Relaxed structures from a DFT study of an extra Ar atom in amorphous W2N

They can include metastable forms, forms that only their symmetry keeps from distorting, and reference structures, such as a clean host or a free molecule. Many lattices were held, and may come from another functional. Learned potentials proposed many of the starting structures, and made any amorphous part.

A cell of the glass with one added Ar atom (1 Ar, 36 N and 72 W atoms), relaxed in r2SCAN:
109
Lattice="11.146 -0.1408 -0.1651 -0.1446 11.2553 0.0448 -0.1724 0.0462 11.4868" pbc="T T T"
W 3.71 1.149 0.049
N 0.975 5.73 0.15
W 7.243 8.301 0.214
W 6.747 1.235 0.311
W 1.312 7.556 0.577
W 10.309 8.942 0.6
W 3.8 4.097 0.674
W 4.336 7.701 0.71
W 6.408 5.769 0.992
W 8.467 3.8 1.282
N 3.271 5.971 1.254
W 5.404 10.312 1.261
W 9.495 0.687 1.41
N 3.422 11.053 1.612
W 8.863 6.665 1.714
N 1.008 9.289 1.723
W 11.049 2.834 1.817
N 0.461 1.002 1.884
W 5.892 3.257 1.944
N 7.116 9.651 1.936
W 1.619 5.179 2.164
W 2.877 9.391 2.524
W 4.73 1.119 2.628
N 4.212 7.846 2.825
W 4.441 5.839 2.894
W 8.901 9.427 2.868
W 6.302 8.02 2.988
W 7.383 0.475 3.091
W 0.279 10.606 3.111
W 0.276 7.737 3.198
N 1.459 3.252 3.264
W 10.074 4.963 3.257
W 7.128 5.2 3.503
W 8.721 2.634 3.602
N 5.286 4.099 3.789
N 0.817 5.85 3.916
W 3.209 3.493 3.994
W 8.767 7.156 4.297
N 0.69 0.944 4.364
N 3.182 10.188 4.447
N 4.15 1.688 4.465
W 6.195 2.448 4.723
W 5.092 10.879 4.734
W 2.585 6.146 4.844
N 5.825 8.958 4.814
W 10.002 0.203 4.869
W 0.348 2.823 5.023
N 9.895 3.788 5.031
W 1.787 8.804 5.065
W 7.643 9.799 5.166
W 10.447 8.933 5.439
W 2.058 0.156 5.457
W 6.395 7.135 5.656
W 8.245 4.632 5.845
W 5.184 4.784 5.757
W -0.122 6.096 5.762
N 3.064 7.683 6.045
W 8.327 1.663 6.221
W 3.889 1.927 6.51
W 2.257 4.289 6.596
W 8.828 7.287 6.88
W 6.236 0.381 7.05
Ar 4.388 9.711 6.976
N 9.743 5.42 7.131
N 0.659 3.143 7.173
W 6.373 3.025 7.396
W 4.045 6.556 7.415
N 2.281 0.82 7.48
W 1.523 7.279 7.511
N 10.2 8.797 7.535
W 0.681 10.303 7.502
N 5.778 7.571 7.581
W 8.78 10.297 7.617
W 10.474 1.722 7.743
W 6.717 5.685 8.079
W 8.794 3.72 8.324
W 0.259 4.971 8.367
N 2.076 9.267 8.362
W 4.192 4.106 8.484
N 10.557 11.131 8.516
N 6.941 10.482 8.608
W 2.046 2.543 8.782
N 8.294 6.842 8.868
W 7.003 8.47 8.88
W 7.704 1.184 9.122
N 0.278 7.029 9.131
W 2.888 11.14 9.162
W 3.581 8.491 9.333
W 4.962 1.703 9.352
W 9.865 8.014 9.482
W 2.161 6.092 9.81
N 0.122 2.239 9.887
N 10.049 4.47 9.866
W 6.633 3.702 10.227
W 5.188 6.116 10.183
W 5.458 10.377 10.163
N 3.643 4.829 10.302
W 9.64 10.75 10.292
N 5.382 8.194 10.425
W 8.47 5.547 10.576
W 9.395 2.598 10.714
N 1.89 11.199 10.72
N 2.531 7.975 10.798
N 8.378 0.647 11.079
W 0.681 3.912 11.087
N 2.288 2.726 11.155
N 5.07 2.678 11.319
N 8.986 7.473 11.306
W 0.601 0.997 11.435

A cell of the glass after its guest was taken out (36 N and 72 W atoms), relaxed in r2SCAN:
108
Lattice="11.146 -0.1408 -0.1651 -0.1446 11.2553 0.0448 -0.1724 0.0462 11.4868" pbc="T T T"
W 3.737 1.138 0.03
N 0.993 5.759 0.145
W 6.74 1.217 0.324
W 7.226 8.291 0.252
W 1.325 7.596 0.538
W 3.8 4.104 0.648
W 10.3 8.948 0.6
W 4.309 7.691 0.71
W 6.397 5.749 1.014
N 3.266 5.957 1.246
W 8.455 3.808 1.31
W 5.394 10.293 1.254
W 9.495 0.682 1.424
N 3.41 11.035 1.567
W 8.852 6.664 1.719
N 1.001 9.301 1.726
W 11.034 2.833 1.807
N 0.462 0.993 1.873
W 5.849 3.187 1.949
N 7.085 9.633 1.974
W 1.612 5.176 2.148
W 2.878 9.383 2.506
W 4.731 1.03 2.703
N 4.202 7.824 2.834
W 4.429 5.802 2.899
W 8.882 9.422 2.881
W 6.284 7.989 3.001
W 7.327 0.428 3.12
W 0.27 10.61 3.119
N 1.461 3.235 3.24
W 0.268 7.741 3.189
W 10.071 4.955 3.274
W 7.102 5.179 3.518
W 8.67 2.604 3.616
N 5.27 4.055 3.805
N 0.818 5.859 3.904
W 3.173 3.469 4.022
W 8.76 7.154 4.311
N 0.669 0.948 4.385
N 3.19 10.142 4.449
N 4.097 1.622 4.513
W 6.149 2.407 4.775
W 2.602 6.186 4.816
W 9.983 0.193 4.883
N 5.773 8.91 4.894
W 5.053 10.763 4.901
W 0.309 2.847 4.973
N 9.835 3.753 5.014
W 1.777 8.825 5.086
W 7.629 9.775 5.224
W 2.089 0.144 5.425
W 10.426 8.937 5.44
W 6.389 7.12 5.671
W 5.188 4.768 5.77
W -0.086 6.126 5.766
W 8.229 4.623 5.86
N 3.083 7.73 6.038
W 8.279 1.617 6.241
W 2.246 4.277 6.5
W 3.964 1.833 6.598
W 8.834 7.285 6.899
W 6.148 0.247 7.117
N 9.767 5.429 7.12
N 0.682 3.129 7.161
W 6.374 3.025 7.415
W 4.022 6.573 7.374
N 2.249 0.853 7.456
W 1.514 7.339 7.497
N 10.228 8.812 7.533
W 0.723 10.317 7.487
N 5.696 7.63 7.563
W 8.81 10.317 7.633
W 10.473 1.732 7.739
W 6.704 5.708 8.088
W 8.818 3.733 8.303
W 0.3 4.981 8.335
N 2.208 9.308 8.256
W 4.149 4.119 8.474
N 10.596 11.144 8.52
N 7.036 10.522 8.687
W 2.052 2.533 8.795
W 6.963 8.508 8.792
N 8.259 6.859 8.895
W 3.019 11.148 9.046
W 7.72 1.205 9.133
N 0.295 7.062 9.13
W 3.657 8.509 9.272
W 5.007 1.734 9.37
W 9.842 8.028 9.481
N 10.071 4.497 9.845
W 2.179 6.148 9.798
N 0.106 2.265 9.886
W 5.503 10.355 10.123
W 6.639 3.729 10.231
W 5.193 6.122 10.184
N 3.64 4.848 10.285
W 9.687 10.782 10.299
N 2.062 0.046 10.522
N 5.382 8.183 10.469
W 8.504 5.535 10.588
W 9.392 2.65 10.73
N 2.553 8.044 10.752
N 8.404 0.684 11.076
N 2.305 2.741 11.104
W 0.688 3.941 11.075
N 5.08 2.677 11.329
N 8.972 7.481 11.311
W 0.655 1.043 11.423

A cell of the glass after its guest was taken out (36 N and 72 W atoms), relaxed in r2SCAN:
108
Lattice="11.146 -0.1408 -0.1651 -0.1446 11.2553 0.0448 -0.1724 0.0462 11.4868" pbc="T T T"
W 3.731 1.143 0.073
N 1.033 5.752 0.12
W 6.736 1.188 0.341
W 1.347 7.598 0.432
W 7.228 8.317 0.454
W 3.808 4.123 0.63
W 4.361 7.723 0.643
W 10.29 8.951 0.579
W 6.423 5.741 0.999
N 3.302 5.988 1.22
W 8.46 3.786 1.311
W 5.372 10.293 1.305
W 9.503 0.699 1.443
N 3.391 11.048 1.623
W 8.869 6.673 1.736
N 0.99 9.271 1.693
W 11.072 2.838 1.805
N 0.464 0.987 1.886
W 5.841 3.2 1.919
W 1.637 5.197 2.126
N 7.057 9.669 2.074
W 2.854 9.356 2.475
W 4.726 1.048 2.731
N 4.221 7.84 2.792
W 4.436 5.838 2.882
W 8.901 9.455 2.936
W 6.331 7.947 3.036
W 7.332 0.473 3.139
W 0.264 7.724 3.148
W 0.263 10.59 3.121
N 1.492 3.236 3.249
W 10.086 4.939 3.23
W 7.102 5.184 3.512
W 8.726 2.622 3.61
N 5.276 4.081 3.797
N 0.802 5.838 3.883
W 3.212 3.489 4.031
W 8.735 7.124 4.3
N 0.68 0.927 4.377
N 4.119 1.657 4.543
N 3.189 10.151 4.454
W 6.168 2.445 4.763
W 2.555 6.128 4.811
N 5.8 8.991 4.785
W 5.031 10.816 4.904
W 10.046 0.15 5.002
W 0.36 2.815 5.014
N 9.922 3.8 5.028
W 1.779 8.816 5.036
W 7.642 9.812 5.254
W 2.081 0.142 5.456
W 10.448 8.841 5.485
W -0.144 6.099 5.747
W 8.248 4.619 5.833
W 5.214 4.788 5.8
W 6.287 7.244 5.784
N 3.031 7.667 5.97
W 8.274 1.571 6.234
W 3.926 1.839 6.594
W 2.262 4.302 6.6
W 8.681 7.298 6.89
N 9.74 5.449 7.131
W 6.191 0.177 7.183
N 0.667 3.131 7.173
N 5.131 8.341 7.306
W 6.391 2.933 7.411
W 4.057 6.584 7.351
N 2.255 0.814 7.49
W 1.54 7.314 7.458
W 0.681 10.283 7.485
N 10.163 8.727 7.586
W 10.479 1.677 7.725
W 8.794 10.271 7.665
W 6.775 5.548 8.121
N 2.206 9.285 8.231
W 8.816 3.696 8.303
W 0.283 5.007 8.347
W 4.23 4.109 8.48
W 6.612 8.397 8.51
N 10.592 11.106 8.546
W 2.061 2.551 8.775
N 7.043 10.403 8.799
N 8.172 6.961 8.881
W 3.767 8.534 9.139
W 2.941 11.129 9.123
W 7.732 1.167 9.15
N 0.351 7.04 9.154
W 4.98 1.714 9.38
W 9.92 7.918 9.509
W 2.261 6.131 9.706
N 10.076 4.473 9.84
N 0.139 2.247 9.876
W 5.278 6.168 10.111
W 5.461 10.397 10.155
W 6.664 3.694 10.287
N 3.713 4.887 10.278
W 9.682 10.785 10.322
W 8.542 5.585 10.537
N 5.568 8.227 10.456
W 9.403 2.628 10.717
N 2.65 8.013 10.694
N 1.917 11.231 10.671
N 8.394 0.661 11.107
N 2.324 2.745 11.132
W 0.712 3.931 11.065
N 5.078 2.648 11.323
N 8.888 7.532 11.299
W 0.631 1.019 11.431

A cell of the glass after its guest was taken out (36 N and 72 W atoms), relaxed in r2SCAN:
108
Lattice="11.146 -0.1408 -0.1651 -0.1446 11.2553 0.0448 -0.1724 0.0462 11.4868" pbc="T T T"
N 0.984 5.761 0.156
W 7.164 8.34 0.223
W 6.716 1.23 0.369
W 1.305 7.596 0.567
W 10.287 8.986 0.632
W 3.777 4.117 0.685
W 4.293 7.721 0.713
W 6.391 5.768 1.017
N 3.271 5.978 1.275
W 5.395 10.351 1.279
W 8.406 3.758 1.372
W 9.512 0.705 1.458
N 3.339 11.047 1.471
W 8.801 6.692 1.726
N 0.973 9.318 1.744
N 0.502 0.982 1.85
W -0.053 2.964 1.963
W 5.818 3.188 1.973
N 7.109 9.656 1.951
W 1.591 5.214 2.173
W 2.886 9.405 2.458
W 4.571 1.066 2.69
N 4.212 7.851 2.815
W 4.453 5.855 2.917
W 8.894 9.461 2.927
W 6.301 8.02 2.986
W 7.31 0.49 3.152
W 10.063 4.98 3.204
W 0.252 7.77 3.21
W 0.304 10.648 3.17
N 1.432 3.261 3.297
W 7.114 5.159 3.522
W 8.759 2.62 3.68
N 5.297 4.056 3.822
N 0.811 5.87 3.926
W 3.195 3.525 3.975
W 8.746 7.137 4.316
N 3.177 9.96 4.396
N 0.76 0.939 4.452
N 4.024 1.694 4.5
W 6.137 2.335 4.764
W 5.003 10.643 4.815
W 10.01 0.226 4.891
W 2.58 6.122 4.885
N 5.783 8.859 4.879
N 10.011 3.84 5.019
W 0.416 2.78 5.133
W 1.725 8.776 5.107
W 7.619 9.791 5.213
W 2.17 0.045 5.547
W 10.379 8.932 5.5
W 10.978 5.919 5.59
W 6.377 7.082 5.65
W 8.256 4.551 5.839
W 5.145 4.773 5.775
N 3.052 7.714 6.077
W 8.236 1.597 6.264
W 3.904 2.075 6.544
N 3.923 11.152 6.586
W 2.233 4.303 6.686
W 8.826 7.235 6.892
W 6.047 0.205 7.124
N 9.711 5.387 7.172
N 0.704 3.093 7.299
W 6.363 3.032 7.412
W 4.033 6.62 7.408
W 1.476 7.304 7.477
N 5.724 7.65 7.527
W 0.634 10.285 7.518
N 10.087 8.774 7.603
W 8.713 10.306 7.65
W 10.473 1.676 7.752
W 6.702 5.717 8.109
W 8.778 3.702 8.317
N 2.117 9.33 8.305
W 0.256 4.995 8.383
W 3.24 0.106 8.469
W 4.178 4.17 8.515
N 10.511 11.092 8.551
N 6.939 10.547 8.695
W 6.932 8.504 8.829
N 8.251 6.905 8.902
W 2.052 2.35 8.961
W 7.675 1.213 9.162
N 0.286 7.043 9.159
W 3.568 8.581 9.267
W 5.008 1.805 9.35
W 9.887 7.97 9.533
W 2.183 6.161 9.783
N 0.065 2.308 9.899
N 10.015 4.491 9.882
W 5.392 10.362 10.107
N 2.052 0.386 10.158
W 5.19 6.177 10.188
W 6.621 3.748 10.28
N 3.64 4.891 10.322
W 9.626 10.775 10.338
N 5.344 8.221 10.456
W 8.468 5.588 10.577
W 9.335 2.676 10.776
N 2.533 8.047 10.78
N 8.354 0.686 11.111
N 2.32 2.799 11.146
W 0.671 3.945 11.11
W 0.612 1.006 11.347
N 8.914 7.554 11.332
W 3.532 1.19 11.434
N 5.076 2.683 11.362

A cell of the glass with one added Ar atom (1 Ar, 36 N and 72 W atoms), relaxed in r2SCAN:
109
Lattice="11.146 -0.1408 -0.1651 -0.1446 11.2553 0.0448 -0.1724 0.0462 11.4868" pbc="T T T"
N 1.259 5.759 0.084
W 6.759 1.175 0.343
W 6.883 8.373 0.303
W 10.501 5.317 0.525
W 3.861 4.06 0.755
W 10.275 8.947 0.794
W 6.369 5.809 1.019
W 4.22 7.594 0.961
W 8.399 3.902 1.247
W 5.289 10.317 1.251
N 3.301 5.871 1.368
W 9.522 0.68 1.473
N 3.263 11.007 1.479
W 8.807 6.872 1.71
N 0.512 0.97 1.858
W 11.055 2.81 1.883
N 0.937 9.18 1.905
W 5.907 3.126 1.981
N 7.016 9.623 2.019
W 1.61 5.205 2.173
W 2.853 9.357 2.523
W 4.543 1.04 2.668
W 7.216 0.389 3.026
W 4.429 5.727 3.02
N 4.07 7.714 3.021
W 6.263 7.99 3.031
W 8.884 9.545 2.974
W 0.167 7.711 3.236
W 0.291 10.646 3.189
N 1.472 3.252 3.283
W 10.016 4.916 3.394
W 8.68 2.562 3.512
W 7.097 5.175 3.486
N 5.346 3.987 3.865
W 3.219 3.482 4.022
N 0.711 5.836 3.967
W 8.668 7.134 4.297
N 3.166 10.044 4.413
N 0.785 0.961 4.477
N 4.032 1.647 4.517
W 6.202 2.29 4.754
N 5.736 8.971 4.773
W 4.991 10.753 4.84
W 2.484 6.044 4.885
W 10.122 0.176 5.027
W 0.295 2.82 5.087
N 9.672 3.542 5.087
W 1.736 8.801 5.094
W 7.572 9.857 5.309
W 2.201 0.099 5.54
W 10.405 8.863 5.515
W 6.241 7.26 5.734
W 8.174 4.683 5.845
W 5.218 4.752 5.809
W -0.16 6.186 5.857
N 2.988 7.612 5.984
W 8.452 1.776 6.219
W 3.965 2.103 6.575
N 4.024 11.203 6.629
W 2.284 4.282 6.743
W 8.694 7.321 6.845
W 6.204 0.258 7.151
N 0.653 3.216 7.204
N 9.665 5.436 7.151
W 4.041 6.534 7.328
N 5.038 8.297 7.283
W 6.45 3.031 7.415
W 1.492 7.339 7.471
W 0.688 10.276 7.481
W 8.872 10.456 7.606
N 10.07 8.775 7.652
W 10.583 1.732 7.812
W 6.747 5.687 8.124
W 6.708 8.69 8.169
N 2.235 9.327 8.269
W 3.306 0.113 8.444
W 0.17 4.975 8.421
W 8.739 3.89 8.499
W 4.326 4.211 8.577
N 10.661 11.134 8.592
N 8.104 7.216 8.819
N 7.186 10.603 8.801
W 2.243 2.348 8.995
W 3.88 8.651 8.986
W 7.838 1.334 9.136
N 0.323 6.967 9.153
W 5.084 1.85 9.348
W 2.228 5.938 9.643
W 9.899 7.947 9.562
N 0.228 2.418 9.833
N 10 4.619 9.975
N 5.841 8.443 9.98
W 5.49 10.513 10.01
N 2.093 0.435 10.116
W 5.216 6.394 10.161
W 6.673 3.76 10.414
N 3.792 4.908 10.413
W 9.699 10.843 10.354
W 8.213 5.992 10.557
N 3.373 7.523 10.562
W 9.567 2.599 10.775
Ar 1.261 9.06 10.793
N 8.429 0.746 11.114
W 0.942 3.885 11.065
N 2.441 2.697 11.295
N 8.598 7.965 11.277
W 0.627 1.01 11.358
W 3.61 1.097 11.407
N 5.126 2.621 11.384

A cell of the glass after its guest was taken out (36 N and 72 W atoms), relaxed in r2SCAN:
108
Lattice="11.146 -0.1408 -0.1651 -0.1446 11.2553 0.0448 -0.1724 0.0462 11.4868" pbc="T T T"
N 1.269 5.732 0.095
W 6.781 1.189 0.348
W 6.879 8.358 0.309
W 10.512 5.303 0.526
W 3.863 4.054 0.75
W 10.373 8.927 0.691
W 6.374 5.819 1.015
W 4.195 7.63 0.979
W 8.414 3.897 1.244
W 5.328 10.334 1.266
N 3.315 5.865 1.38
W 9.545 0.66 1.457
N 3.303 11.038 1.512
W 8.831 6.883 1.696
N 1.004 9.165 1.745
N 0.528 0.947 1.836
W 11.072 2.791 1.871
W 5.918 3.158 1.976
N 7.052 9.625 2.014
W 1.621 5.195 2.184
W 2.841 9.367 2.484
W 4.575 1.068 2.666
W 7.251 0.403 3.038
W 4.439 5.746 3.027
N 4.07 7.726 3.029
W 6.281 7.996 3.038
W 8.917 9.543 2.969
W 0.198 7.707 3.192
W 0.309 10.613 3.17
N 1.473 3.243 3.293
W 10.026 4.923 3.384
W 8.703 2.573 3.511
W 7.113 5.191 3.482
N 5.354 4.011 3.871
W 3.228 3.49 4.023
N 0.724 5.837 3.978
W 8.684 7.138 4.287
N 0.783 0.931 4.45
N 3.149 10.087 4.387
N 4.06 1.665 4.511
W 6.209 2.319 4.753
N 5.733 8.98 4.769
W 4.993 10.765 4.832
W 2.494 6.064 4.891
W 10.118 0.165 5.009
W 0.309 2.787 5.089
N 9.709 3.555 5.093
W 1.744 8.808 5.057
W 7.581 9.86 5.282
W 10.421 8.845 5.517
W 2.185 0.101 5.57
W 6.233 7.263 5.737
W 8.193 4.681 5.84
W 5.2 4.771 5.817
W -0.164 6.183 5.854
N 2.957 7.644 6.009
W 8.443 1.756 6.213
W 3.96 2.099 6.567
N 4.014 11.197 6.627
W 2.269 4.286 6.751
W 8.661 7.321 6.844
W 6.192 0.264 7.144
N 0.678 3.188 7.247
N 9.662 5.439 7.163
N 5.018 8.335 7.28
W 6.449 3.039 7.41
W 4.026 6.584 7.353
W 1.468 7.365 7.491
W 0.673 10.266 7.498
N 10.034 8.765 7.643
W 8.848 10.444 7.592
W 10.572 1.725 7.808
W 6.713 5.678 8.139
W 6.663 8.676 8.188
W 3.303 0.094 8.45
W 0.199 5.033 8.418
N 2.157 9.327 8.38
W 8.747 3.879 8.501
W 4.287 4.205 8.576
N 10.638 11.13 8.571
N 8.068 7.201 8.815
N 7.161 10.586 8.797
W 2.23 2.313 8.972
W 7.82 1.315 9.132
W 3.79 8.63 9.066
N 0.342 7.057 9.241
W 5.081 1.856 9.342
W 9.911 7.948 9.556
W 2.2 6.019 9.701
N 0.239 2.358 9.843
N 10.027 4.598 9.973
N 5.781 8.432 10.001
W 5.484 10.51 10.03
N 2.113 0.347 10.152
W 5.178 6.381 10.164
W 9.714 10.809 10.334
W 6.676 3.762 10.384
N 3.745 4.918 10.407
W 8.222 5.988 10.551
N 3.213 7.614 10.654
W 9.564 2.574 10.758
N 8.435 0.712 11.102
W 0.937 3.856 11.06
W 0.649 0.943 11.332
N 2.448 2.682 11.268
N 8.598 7.964 11.273
W 3.632 1.085 11.405
N 5.142 2.629 11.379

A cell of the glass after its guest was taken out (36 N and 72 W atoms), relaxed in r2SCAN:
108
Lattice="11.146 -0.1408 -0.1651 -0.1446 11.2553 0.0448 -0.1724 0.0462 11.4868" pbc="T T T"
N 1.266 5.712 0.137
W 6.747 1.204 0.368
W 7.027 8.453 0.39
W 10.531 5.272 0.537
W 3.871 4.088 0.706
W 4.271 7.697 0.703
W 10.368 8.91 0.656
W 6.428 5.762 0.967
W 8.432 3.804 1.284
N 3.395 5.932 1.322
W 5.321 10.376 1.321
W 9.537 0.734 1.484
N 3.295 11.088 1.525
W 8.819 6.857 1.692
N 0.981 9.207 1.732
N 0.531 0.949 1.838
W 0.025 2.946 1.998
W 5.878 3.221 1.962
N 7.046 9.744 2.048
W 1.699 5.243 2.177
W 2.827 9.411 2.45
W 4.612 1.109 2.683
N 4.182 7.869 2.781
W 6.379 7.965 2.936
W 8.922 9.551 2.931
W 4.518 5.893 2.978
W 7.31 0.539 3.13
W 0.226 7.735 3.191
W 0.306 10.621 3.172
N 1.536 3.269 3.285
W 10.119 4.977 3.284
W 7.182 5.169 3.479
W 8.835 2.648 3.629
N 5.367 4.099 3.845
W 3.297 3.567 4.025
N 0.824 5.876 3.954
W 8.756 7.136 4.278
N 3.176 10.067 4.335
N 0.788 0.937 4.449
N 4.112 1.718 4.506
N 5.855 9.023 4.632
W 6.191 2.41 4.766
W 5.011 10.76 4.81
W 2.569 6.123 4.918
W 10.089 0.206 5.005
W 0.447 2.806 5.097
N 10.018 3.816 5.086
W 1.747 8.811 5.068
W 7.655 9.879 5.219
W 10.416 8.867 5.506
W 2.154 0.05 5.569
W 6.304 7.245 5.641
W 8.283 4.588 5.841
W 5.189 4.828 5.828
W -0.164 6.08 5.806
N 2.993 7.715 6.069
W 8.298 1.598 6.266
W 3.95 2.096 6.54
N 3.936 11.199 6.591
W 2.284 4.315 6.738
W 8.7 7.263 6.839
N 5.315 8.392 6.978
W 6.073 0.113 7.192
N 9.698 5.434 7.212
N 0.732 3.122 7.286
W 6.433 2.986 7.401
W 4.114 6.778 7.457
W 1.512 7.307 7.528
W 0.607 10.26 7.513
N 9.999 8.727 7.638
W 8.706 10.32 7.668
W 10.524 1.678 7.751
W 6.732 5.631 8.1
W 8.779 3.782 8.435
W 0.271 5.039 8.422
N 2.051 9.323 8.391
W 3.248 0.078 8.459
W 4.272 4.204 8.517
W 6.42 8.37 8.476
N 10.527 11.095 8.561
N 8.102 7.093 8.815
N 6.999 10.432 8.795
W 2.169 2.314 8.924
W 7.736 1.201 9.161
N 0.295 7.029 9.24
W 5.047 1.841 9.31
W 3.519 8.578 9.353
W 9.897 7.92 9.55
N 0.196 2.31 9.827
W 2.188 6.152 9.873
N 10.055 4.537 9.954
W 5.229 6.236 10.121
W 5.366 10.434 10.085
N 2.083 0.352 10.156
N 3.701 4.91 10.337
W 6.683 3.685 10.361
N 5.412 8.314 10.445
W 9.667 10.789 10.359
W 8.317 5.898 10.55
W 9.498 2.551 10.727
N 2.61 7.905 10.896
W 0.882 3.819 11.039
N 8.391 0.679 11.143
N 2.467 2.727 11.169
W 0.628 0.94 11.325
N 5.111 2.635 11.342
N 8.643 7.878 11.259
W 3.623 1.108 11.406

A cell of the glass with one added Ar atom (1 Ar, 36 N and 72 W atoms), relaxed in r2SCAN:
109
Lattice="11.2979 0.0015 0.185 0.0006 11.2636 0.0506 0.1836 0.0491 11.0177" pbc="T T T"
W 3.004 0.795 0.187
N 3.505 10.057 0.228
N 7.588 0.89 0.329
N 7.481 3.449 0.62
N 7.096 7.898 0.579
W 6.877 9.872 0.629
N 1.962 8.057 0.72
W 10.717 4.46 0.777
W 3.528 5.346 0.965
N 1.418 5.229 1.124
W 8.572 6.628 1.214
W 0.289 7.055 1.217
W 5.723 1.122 1.401
W 1.705 9.925 1.398
W 10.886 1.269 1.494
W 1.684 3.149 1.461
W 6.041 4.656 1.473
N 8.638 9.796 1.663
W 5.621 7.452 1.806
W 8.229 0.411 2.146
W 4.502 10.083 2.052
N 11.155 10.627 2.066
W 8.444 4.084 2.313
N 9.312 2.145 2.526
W 2.902 7.763 2.681
W 10.217 8.889 2.68
W 2.942 0.971 2.816
N 0.893 1.726 2.834
W 3.922 3.313 2.894
N 6.679 1.571 3.119
N 8.671 7.59 3.199
W 1.68 5.357 3.27
W 10.188 5.962 3.353
W 10.664 3.369 3.542
W 4.513 5.775 3.649
W 7.581 9.36 3.616
W 7.195 6.286 3.724
W 0.557 11.043 3.706
W 5.555 0.235 4.114
W 6.276 3.441 4.122
N 8.734 11.025 4.226
W 0.714 7.954 4.287
W 8.404 1.87 4.361
W 5.122 8.402 4.504
W 2.839 9.835 4.453
W 1.458 2.693 4.588
N 2.125 0.631 4.831
W 8.492 4.62 5.213
N 6.364 9.912 5.21
W 9.427 7.488 5.258
W 3.774 1.715 5.429
W 3.211 4.391 5.448
N 0.797 9.777 5.44
W 2.867 7.002 5.5
W 9.985 10.052 5.451
W 0.138 5.205 5.598
W 10.462 2.679 6.147
W 5.668 5.826 6.141
N 7.651 6.531 6.053
N 6.631 3.849 6.2
N 8.654 1.72 6.278
W 0.74 0.616 6.438
W 6.566 1.776 6.435
W 7.282 8.568 6.534
W 4.567 10.465 6.508
N 9.691 4.379 6.911
W 2.017 9.315 7.031
N 8.703 10.039 6.99
N 4.692 1.173 7.174
W 4.777 3.462 7.268
W 4.713 7.937 7.425
W 1.665 3.356 7.547
W 0.758 6.693 7.635
N 2.704 7.422 7.556
W 9.047 6.17 7.683
N 5.908 9.601 7.705
W 9.324 0.716 7.857
N 7.172 0.738 8.002
W 10.033 8.651 8.019
W 3.384 5.556 8.053
W 2.994 0.721 8.238
N 1.104 1.423 8.23
W 10.574 4.059 8.798
N 7.353 5.825 8.824
W 7.688 10.115 8.826
N 9.63 2.275 8.87
N 2.318 10.075 8.91
Ar 7.131 3.242 8.987
W 5.453 1.097 9.108
W 0.317 10.925 9.18
W 4.494 9.882 9.268
N 9.713 10.326 9.332
N 5.483 7.9 9.451
W 5.503 5.912 9.606
W 7.73 7.711 9.655
W 3.69 3.228 9.798
W 1.196 8.537 9.826
W 1.613 5.116 9.967
W 10.504 6.642 10.036
W 1.007 2.327 10.069
N 3.314 6.36 10.088
N 6.141 10.718 10.089
W 8.409 4.96 10.39
N 10.793 0.92 10.627
N 4.929 1.862 10.813
N 5.032 4.409 10.814
W 9.29 2.321 10.907
W 9.944 8.986 10.901
W 4.01 8.022 11.01

A cell of the glass after its guest was taken out (36 N and 72 W atoms), relaxed in r2SCAN:
108
Lattice="11.2979 0.0015 0.185 0.0006 11.2636 0.0506 0.1836 0.0491 11.0177" pbc="T T T"
W 3.005 0.793 0.166
N 3.478 10.059 0.225
N 7.518 0.948 0.325
N 7.429 3.436 0.583
N 7.101 7.811 0.576
W 6.837 9.767 0.615
W 10.706 4.428 0.747
N 1.99 8.068 0.678
W 3.52 5.392 0.944
N 1.4 5.223 1.12
W 8.599 6.593 1.175
W 0.308 7.059 1.195
W 1.692 9.9 1.422
W 5.702 1.154 1.453
W 10.847 1.28 1.494
W 1.671 3.159 1.458
W 5.987 4.62 1.484
N 8.582 9.82 1.66
W 5.566 7.461 1.797
W 8.175 0.441 2.141
W 4.483 10.084 2.064
N 11.119 10.639 2.067
W 8.423 4.072 2.307
N 9.284 2.141 2.552
W 2.92 7.79 2.647
W 10.198 8.879 2.643
W 2.94 0.967 2.832
N 0.886 1.735 2.817
W 3.908 3.326 2.879
N 8.65 7.587 3.142
N 6.66 1.605 3.173
W 1.698 5.378 3.253
W 10.199 5.969 3.34
W 10.665 3.373 3.522
W 7.569 9.36 3.621
W 4.526 5.785 3.655
W 7.203 6.263 3.707
W 0.545 11.062 3.703
W 5.566 0.209 4.12
W 6.24 3.426 4.188
N 8.722 11.027 4.216
W 0.721 8.004 4.255
W 8.399 1.865 4.393
W 5.119 8.396 4.512
W 2.851 9.885 4.522
W 1.501 2.732 4.563
N 2.11 0.675 4.825
W 8.476 4.605 5.198
W 9.387 7.518 5.222
N 6.381 9.896 5.241
N 0.792 9.805 5.441
W 9.965 10.083 5.445
W 3.767 1.667 5.533
W 3.258 4.387 5.454
W 2.868 7.015 5.469
W 0.138 5.229 5.569
N 7.649 6.548 6.034
W 10.496 2.678 6.123
N 6.712 3.875 6.248
W 5.671 5.868 6.165
N 8.714 1.699 6.297
W 0.735 0.6 6.439
W 4.68 10.502 6.461
W 6.656 1.843 6.584
W 7.244 8.55 6.598
N 9.722 4.384 6.867
N 8.671 10.051 7.006
W 1.956 9.309 7.083
N 4.791 1.251 7.267
W 4.877 3.509 7.335
W 1.61 3.413 7.511
N 2.72 7.445 7.496
W 9.105 6.192 7.618
W 0.755 6.72 7.601
W 4.71 7.914 7.58
W 9.386 0.645 7.848
N 5.859 9.594 7.85
W 3.308 5.554 8.036
W 10.031 8.703 8.019
N 7.284 0.826 8.175
N 1.109 1.447 8.199
W 3.03 0.862 8.272
N 7.477 5.565 8.737
W 10.547 4.018 8.769
N 9.572 2.287 8.862
N 2.258 10.137 8.902
W 7.645 10.065 8.856
W 5.602 1.195 9.201
W 4.369 10.11 9.228
W 0.313 10.952 9.189
W 5.614 5.601 9.357
N 9.69 10.338 9.374
N 5.621 7.543 9.459
W 7.75 7.621 9.608
W 3.704 3.252 9.809
W 1.177 8.525 9.831
W 1.592 5.114 9.959
W 10.512 6.615 9.992
W 1.042 2.292 10.066
N 3.26 6.371 10.06
N 6.109 10.713 10.14
W 8.382 4.877 10.384
N 10.775 0.946 10.626
N 5.034 4.411 10.808
W 4.065 8.039 10.838
N 4.903 1.888 10.875
W 9.216 2.291 10.852
W 9.946 8.966 10.884
